Computed values

| compound | system | theory | remark | Hf 4f7/2 core-level binding energy (CLBE, from the surface's pre-adsorption vacuum level, aligned to one measured peak) [eV] |
|---|---|---|---|---|
| clean (-111) face of HfO$_{2}$ in the monoclinic phase | surface Hf atom (bonded to 6 O, and to I of the adsorbate; 1.3 Å below the adsorbate-free surface's top heavy atom) beside reacted HI (split into I (on Hf) and H (on O)), surface coverage 0.76 nm⁻² | r²SCAN ΔSCF on r²SCAN+rVV10 geometries | its lab check passed, but had no case like this; its calibration, in a metal, may not carry over; other products may be lower; less sure for a transition metal in a compound | 21.58 |